r2SCAN+rVV10 run on one Cl atom on free-standing pristine monolayer 1H-MoS2 (remark: bonds of the sheet break open; new bonds form within the sheet; the atom probably desorbs more easily than it passes) finished: zero-point correction to the barrier for crossing the sheet from where the species lands = 0.02 eV